HSE06+D3(BJ) predicts that C6H2Cl4 (P21/c) (remark: doubtful: it includes the strain energy of another functional's geometry) has a formation energy per atom of -0.11 eV atom⁻¹.
SOGGA gives Hf1 N2 Ti1 Zr1 (Cm) a formation energy per atom of -1.67 eV atom⁻¹.
optPBE-vdW predicts that C14H4F6N4 (P-1) has a formation energy per atom of -0.47 eV atom⁻¹.
OFR2 gives As2 Ga3 In1 N2 (Cmm2) a formation energy per atom of -0.16 eV atom⁻¹.
r2SCAN predicts that Sc2Zr6SO (Fm-3m) has a formation energy per atom of -0.97 eV atom⁻¹.
PBEsol gives TaNb2WCo8 (P3m1) a formation energy per atom of -0.17 eV atom⁻¹.
SevenNet-l3i5 (machine-learned potential) predicts that Ba1 Ce2 O6 Sr3 (C2) has a formation energy per atom of -2.63 eV atom⁻¹.
RPA@r2SCAN gives NaIrS2 (P-3m1) a formation energy per atom of -0.89 eV atom⁻¹.
HSE06 predicts that Ba3 O1 S2 (P-3m1) (P-3m1-ordered, unlike-pair fraction 17%) has a formation energy per atom of -2.32 eV atom⁻¹.
HSE06 predicts that Cu1 Ir1 Se4 Sn1 (Imma) (remark: doubtful: it includes the strain energy of another functional's geometry) has a formation energy per atom of -0.49 eV atom⁻¹.
LDA gives Mg1 Se3 Si1 Te1 Tl2 (Cm) (remark: doubtful: it includes the strain energy of another functional's geometry) a formation energy per atom of -0.58 eV atom⁻¹.
PET-MAD-S 1.6 (machine-learned potential) predicts that VMoN2 (Pmm2) has a formation energy per atom of -0.94 eV atom⁻¹.